When monoclinic RbTiVS₄ (rubidium titanium vanadium sulfide) in Cm is calculated with r2SCAN meta-GGA, the net moment is 0.00 μB/atom.